Calculated properties

Task: estimate the HSE06 ΔSCF on r²SCAN+rVV10 geometries result for a Zr atom (in C7H11NZr; bonded to N and 5 C, and to 4 O of the surface) of the adsorbed product of the step O-H* + O-Zr(C5H5)(NMe2)2* → (O)2Zr(C5H5)(NMe2)* + HNMe2 (earlier: ZrCp(NMe2)3 binds at O-H and loses NMe2 as HNMe2) on hydroxylated monoclinic HfO₂(1̄11) surface (2.3 terminal OH/nm², 2.3 bridging OH/nm²) (adsorbed at an areal density of 0.76/nm²) (remark: its lab check passed, but had no case like this; its calibration, in a metal, may not carry over; the product may have lower forms; less sure for a transition metal in a compound).
Answer: Zr 3d5/2 BE (vs. E_vac of the adsorbate-free surface, one-point calibration to experiment) 185.88 eV

Task: estimate the HSE06 on r²SCAN geometries result for an O vacancy holding one H (charge 0; as H on metal; the missing O was bonded to 2 Ga and 1 Zn; nearest metals Ga at 1.7 Å, Ga at 1.9 Å, Zn at 2.6 Å, Ga at 3.0 Å and Ga at 3.2 Å) in amorphous In-Ga-Zn oxide (In:Ga:Zn = 1:2:1) (remark: not checked against measurements; a learned potential made the glass; it may ionize in a larger cell; this form is never the stable one in HSE06).
Answer: standard deviation σ of the entire In, Ga and H hyperfine pattern in ESR 150.9 mT, RMS field spread σ_B of the whole In, Ga and H EPR hyperfine pattern about its center of gravity (largest single-nucleus contribution excluded) 29.4 mT and spin PR (fraction of the ~170-atom supercell) 0.030

Task: estimate the LAK on r²SCAN geometries result for an O atom (bonded to 4 Zn at 1.85 to 2.07 Å) in Ga-Zn-O in the amorphous phase (Ga:Zn at. ratio 1:5) (undefected host, quenched structure no. 6) (remark: such values missed their lab check; a learned potential made the glass).
Answer: oxygen-17 quadrupolar coupling C_Q 2.29 MHz

Task: estimate the PBE0-D3(BJ)/SMD//B3LYP-D4 result for the aqueous cleavage of the Ge-O bond of Ge(OH)3-OGe(OH)3 (a cluster model of GeO2) by water (4 further explicit waters, in pure water, associative path) (remark: this method missed its lab check).
Answer: G_rel of the reactant complex (RC) at 25 °C, with the infinitely separated reactants set to zero 4.3 kJ mol⁻¹, Gibbs free energy of the first intermediate (adduct) relative to the separated reactants at 25 °C 25.9 kJ mol⁻¹, G(INT2, adduct) − G(separated reactants) at 25 °C 48.3 kJ mol⁻¹, G(INT3, adduct) − G(separated reactants) at 25 °C 32.9 kJ mol⁻¹ and ΔG(separated reactants → product complex) at 25 °C 3.2 kJ mol⁻¹